Calculated properties

Formula, Case, Method, Remark, Result
a-GaZnO (Ga:Zn = 2:1), "Zn atom (bonded to 4 O; 3.31 Å from the defect) at interstitial H (charge -1; as a hydroxyl; nearest metals Ga at 2.4 Å, Zn at 2.6 Å, Zn at 2.7 Å, Zn at 3.1 Å and Ga at 3.2 Å)", HSE06 on r²SCAN geometries, such values missed their lab check; a learned potential made the glass; metals trap two of the electrons, ⁶⁷Zn quadrupolar coupling constant C_Q -31.1 MHz
amorphous InGaZnO_x (In/Ga/Zn molar ratio 2/1/3), "Zn atom (bonded to 4 O; 3.82 Å from the defect) at interstitial H (charge -1; as H on metal; nearest metals Ga at 1.6 Å, Zn at 1.9 Å, Zn at 3.1 Å, In at 3.2 Å and In at 3.3 Å)", LAK on r²SCAN geometries, such values missed their lab check; a learned potential made the glass; usually not the lowest form at this charge; includes a lasting rearrangement of the glass, ⁶⁷Zn quadrupolar coupling constant C_Q 31.2 MHz
a-InZnO (In:Zn = 1:3), "Zn atom (with a share of the trapped electrons; neighbours O at 1.93 and 1.97 Å; nearest metal Zn at 2.37 Å; 1.53 Å from the defect) at an O vacancy with one H 3.2 Å away (charge -1; as H on metal; the missing O was bonded to 4 Zn; the metals nearest to the vacant site are Zn at 1.5 Å, Zn at 1.6 Å, Zn at 2.0 Å, Zn at 2.7 Å and Zn at 3.2 Å)", LAK on r²SCAN geometries, "such values missed their lab check; a learned potential made the glass; it may ionize in a larger cell; metals trap two of the electrons, and in HSE06 such forms are almost never as stable as charge +1", ⁶⁷Zn quadrupolar coupling constant C_Q 45.5 MHz; EFG tensor asymmetry 0.21
a-InZnO (In:Zn = 1:5), "Zn atom (bonded to 4 O and 1 H; to 5 O without the defect; 1.70 Å from the defect) at an O vacancy holding one H (charge -1; as H on metal; the missing O was bonded to 4 Zn; nearest metals Zn at 1.7 Å, Zn at 1.8 Å, Zn at 1.9 Å, Zn at 2.1 Å and Zn at 3.2 Å)", HSE06 on r²SCAN geometries, "such values missed their lab check; a learned potential made the glass; it may ionize in a larger cell; metals trap two of the electrons, and in HSE06 such forms are almost never as stable as charge +1", ⁶⁷Zn quadrupolar coupling constant C_Q 9.0 MHz
amorphous InGaZnO_x (In/Ga/Zn molar ratio 1/2/1), "Zn atom (bonded to 4 O; 2.60 Å from the defect) at interstitial H (charge -1; as H on metal; nearest metals Ga at 1.6 Å, Zn at 2.6 Å, Ga at 2.8 Å, Zn at 2.9 Å and In at 3.0 Å)", r2SCAN meta-GGA, such values missed their lab check; a learned potential made the glass; usually not the lowest form at this charge; includes a lasting rearrangement of the glass, ⁶⁷Zn quadrupolar coupling constant C_Q -13.8 MHz; EFG tensor asymmetry 0.49
a-InZnO (In:Zn = 1:2), "Zn atom (bonded to 4 O at 1.93 to 2.05 Å), defect-free, quenched sample 4", LAK on r²SCAN geometries, such values missed their lab check; a learned potential made the glass, ⁶⁷Zn quadrupolar coupling constant C_Q -20.6 MHz
amorphous InGaZnO_x (In/Ga/Zn molar ratio 1/1/4), "Zn atom (bonded to 4 O; 3.11 Å from the defect) at an O vacancy holding one H (charge +1; as H on metal; the missing O was bonded to 1 Ga and 2 Zn; nearest metals Ga at 1.8 Å, Zn at 2.1 Å, Zn at 2.8 Å, Zn at 3.2 Å and Zn at 3.3 Å)", HSE06 on r²SCAN geometries, such values missed their lab check; a learned potential made the glass, ⁶⁷Zn quadrupolar coupling constant C_Q 43.8 MHz
a-GaZnO (Ga:Zn = 1:1), "Zn atom (bonded to 4 O; 3.11 Å from the defect) at interstitial H (charge -1; as H on metal; nearest metals Ga at 1.6 Å, Zn at 2.2 Å, Ga at 2.5 Å, Zn at 2.9 Å and Zn at 3.0 Å)", HSE06 on r²SCAN geometries, such values missed their lab check; a learned potential made the glass; usually not the lowest form at this charge, ⁶⁷Zn quadrupolar coupling constant C_Q 18.6 MHz
low-density a-InGaZnO4 (ρ = 4.75 g/cm³), "Zn atom (bonded to 4 O; 2.86 Å from the defect) at an O vacancy holding two H (charge 0; as two H on metals; the missing O was bonded to 1 In and 3 Zn; nearest metals Zn at 1.8 Å, In at 1.9 Å, Zn at 2.0 Å, Zn at 3.2 Å and Zn at 3.2 Å)", HSE06 on r²SCAN geometries, "such values missed their lab check; a learned potential made the glass; includes a lasting rearrangement of the glass; the sign means little, as η is near 1", ⁶⁷Zn quadrupolar coupling constant C_Q -23.1 MHz
amorphous InGaZnO_x (In/Ga/Zn molar ratio 2/1/2), "Zn atom (bonded to 4 O; 3.92 Å from the defect) at interstitial H (charge -1; as a hydroxyl; nearest metals Zn at 2.4 Å, In at 2.5 Å, Zn at 2.6 Å, Zn at 3.0 Å and In at 3.0 Å)", HSE06 on r²SCAN geometries, "such values missed their lab check; a learned potential made the glass; it may ionize in a larger cell; metals trap two of the electrons, and in HSE06 such forms are almost never as stable as charge +1; includes a lasting rearrangement of the glass", ⁶⁷Zn quadrupolar coupling constant C_Q 39.4 MHz
amorphous Ga-Zn oxide (Ga:Zn = 5:1), "Zn atom (with a share of the trapped electrons; neighbours O at 2.00, 2.04 and 2.13 Å; nearest metal Ga at 2.60 Å; 1.6 Å from the defect) at an O vacancy (charge 0; the missing O was bonded to 1 Ga and 2 Zn; nearest metals Ga at 1.5 Å, Zn at 1.6 Å, Zn at 2.5 Å, Ga at 3.2 Å and Ga at 3.5 Å)", r2SCAN meta-GGA, such values missed their lab check; a learned potential made the glass, ⁶⁷Zn quadrupolar coupling constant C_Q -12.8 MHz; EFG tensor asymmetry 0.82
amorphous InGaZnO_x (In/Ga/Zn molar ratio 4/2/3), "Zn atom (neighbours O at 1.90, 2.07 and 2.08 Å; H at 1.57 Å; nearest metal In at 3.07 Å; 1.57 Å from the defect) at an O vacancy holding one H (charge -1; as H on metal; the missing O was bonded to 3 In and 1 Zn; nearest metals In at 2.0 Å, In at 2.0 Å, Zn at 2.3 Å, In at 2.7 Å and Zn at 3.2 Å)", LAK on r²SCAN geometries, "such values missed their lab check; a learned potential made the glass; it may ionize in a larger cell; metals trap two of the electrons, and in HSE06 such forms are almost never as stable as charge +1; the sign means little, as η is near 1", ⁶⁷Zn quadrupolar coupling constant C_Q 32.4 MHz; EFG tensor asymmetry 0.90
amorphous InGaZnO_x (In/Ga/Zn molar ratio 2/3/1), "Zn atom (bonded to 5 O at 1.88 to 2.50 Å), defect-free, quenched sample 4", LAK on r²SCAN geometries, such values missed their lab check; a learned potential made the glass, ⁶⁷Zn quadrupolar coupling constant C_Q -23.5 MHz
amorphous Ga-Zn oxide (Ga:Zn = 1:2), "Zn atom (with a share of the trapped electrons; neighbours O at 2.02, 2.12 and 2.18 Å; nearest metal Ga at 2.40 Å; 1.76 Å from the defect) at an O vacancy holding one H (charge -1; as H on metal; the missing O was bonded to 2 Ga and 1 Zn; nearest metals Zn at 1.8 Å, Ga at 1.9 Å, Ga at 2.1 Å, Zn at 2.7 Å and Ga at 3.4 Å)", HSE06 on r²SCAN geometries, "such values missed their lab check; a learned potential made the glass; metals trap two of the electrons, and in HSE06 such forms are almost never as stable as charge +1", ⁶⁷Zn quadrupolar coupling constant C_Q -25.0 MHz; EFG tensor asymmetry 0.50
amorphous In-Ga-Zn oxide (In:Ga:Zn = 1:3:2), "Zn atom (bonded to 4 O; to 5 O without the defect; 2.35 Å from the defect) at an O vacancy (charge +2; the missing O was bonded to 3 Ga and 1 Zn; nearest metals Ga at 2.1 Å, Ga at 2.3 Å, Ga at 2.3 Å, Zn at 2.4 Å and Ga at 3.0 Å)", r2SCAN meta-GGA, such values missed their lab check; a learned potential made the glass, ⁶⁷Zn quadrupolar coupling constant C_Q 18.8 MHz; EFG tensor asymmetry 0.72
amorphous In-Zn oxide (In:Zn = 1:1), "Zn atom (bonded to 4 O; 2.81 Å from the defect) at an O vacancy with one H 4.2 Å away (charge +1; as H on metal; the missing O was bonded to 3 In and 1 Zn; the metals nearest to the vacant site are In at 2.0 Å, In at 2.3 Å, In at 2.5 Å, Zn at 2.6 Å and Zn at 2.6 Å)", r2SCAN meta-GGA, such values missed their lab check; a learned potential made the glass, ⁶⁷Zn quadrupolar coupling constant C_Q -20.6 MHz; EFG tensor asymmetry 0.59
a-GaZnO (Ga:Zn = 1:5), "Zn atom (bonded to 4 O; 3.61 Å from the defect) at interstitial H (charge -1; as H on metal; nearest metals Zn at 1.6 Å, Zn at 1.7 Å, Zn at 2.5 Å, Zn at 3.0 Å and Ga at 3.0 Å)", HSE06 on r²SCAN geometries, such values missed their lab check; a learned potential made the glass; usually not the lowest form at this charge; includes a lasting rearrangement of the glass, ⁶⁷Zn quadrupolar coupling constant C_Q 11.9 MHz
a-InZnO (In:Zn = 2:1), "Zn atom (bonded to 4 O; 3.92 Å from the defect) at an O vacancy (charge 0; the missing O was bonded to 3 In and 1 Zn; nearest metals In at 1.7 Å, In at 2.2 Å, Zn at 2.3 Å, In at 2.7 Å and Zn at 3.4 Å)", LAK on r²SCAN geometries, such values missed their lab check; a learned potential made the glass; it may ionize in a larger cell, ⁶⁷Zn quadrupolar coupling constant C_Q 24.8 MHz
amorphous InGaZnO_x (In/Ga/Zn molar ratio 3/1/1), "Zn atom (bonded to 4 O; 3.93 Å from the defect) at an O vacancy (charge 0; the missing O was bonded to 2 In and 2 Zn; nearest metals Zn at 1.6 Å, Zn at 1.8 Å, In at 1.8 Å, In at 2.5 Å and Zn at 3.7 Å)", LAK on r²SCAN geometries, such values missed their lab check; a learned potential made the glass, ⁶⁷Zn quadrupolar coupling constant C_Q 18.9 MHz
amorphous InGaZnO_x (In/Ga/Zn molar ratio 2/1/1), "Zn atom (bonded to 4 O; 2.26 Å from the defect) at interstitial H (charge -1; as a hydroxyl; nearest metals Ga at 2.2 Å, Zn at 2.3 Å, In at 2.4 Å, In at 3.0 Å and In at 3.0 Å)", r2SCAN meta-GGA, "such values missed their lab check; a learned potential made the glass; it may ionize in a larger cell; metals trap two of the electrons, and in HSE06 such forms are almost never as stable as charge +1", ⁶⁷Zn quadrupolar coupling constant C_Q 17.2 MHz; EFG tensor asymmetry 0.57
amorphous InGaZnO_x (In/Ga/Zn molar ratio 1/3/6), "Zn atom (bonded to 4 O; 2.34 Å from the defect) at an O vacancy holding one H (charge -1; as H on metal; the missing O was bonded to 1 In, 1 Ga and 2 Zn; nearest metals Zn at 1.9 Å, Zn at 2.0 Å, Ga at 2.0 Å, In at 2.2 Å and Zn at 2.8 Å)", HSE06 on r²SCAN geometries, "such values missed their lab check; a learned potential made the glass; it may ionize in a larger cell; metals trap two of the electrons, and in HSE06 such forms are almost never as stable as charge +1", ⁶⁷Zn quadrupolar coupling constant C_Q 31.5 MHz
amorphous InGaZnO_x (In/Ga/Zn molar ratio 3/2/1), "Zn atom (bonded to 4 O at 1.95 to 1.97 Å), defect-free, quenched sample 3", LAK on r²SCAN geometries, "such values missed their lab check; a learned potential made the glass; the sign means little, as η is near 1", ⁶⁷Zn quadrupolar coupling constant C_Q 9.8 MHz
amorphous InGaZnO_x (In/Ga/Zn molar ratio 5/1/6), "Zn atom (bonded to 4 O; 2.49 Å from the defect) at an O vacancy holding two H (charge 0; as one H on metal and a hydroxyl; the missing O was bonded to 2 In and 1 Ga; nearest metals Ga at 1.9 Å, In at 2.3 Å, In at 2.5 Å, Zn at 3.2 Å and Zn at 3.8 Å)", HSE06 on r²SCAN geometries, such values missed their lab check; a learned potential made the glass; it may ionize in a larger cell, ⁶⁷Zn quadrupolar coupling constant C_Q 25.4 MHz
amorphous InGaZnO_x (In/Ga/Zn molar ratio 1/1/2), "Zn atom (bonded to 6 O; to 5 O without the defect; 2.54 Å from the defect) at interstitial H (charge -1; as a hydroxyl; nearest metals Zn at 2.5 Å, Zn at 2.5 Å, Zn at 2.7 Å, Ga at 2.8 Å and In at 3.1 Å)", LAK on r²SCAN geometries, "such values missed their lab check; a learned potential made the glass; it may ionize in a larger cell; metals trap two of the electrons, and in HSE06 such forms are almost never as stable as charge +1; includes a lasting rearrangement of the glass", ⁶⁷Zn quadrupolar coupling constant C_Q -14.3 MHz